Calculated properties

| Formula | Theory | Remark | Result |
|---|---|---|---|
| B2 HoRh(100)/cubic LaAlO3(100) interface | r2SCAN+rVV10 | this method failed a lab check: work of separation | work of separation 2.16 J/m² |
| Pmmn Cu3Sn(100) on Fm-3m PtSn2(111) | r2SCAN+rVV10 | - | work of separation 1.16 J/m²; shortest distance across 2.57 Å; contact potential 0.32 eV |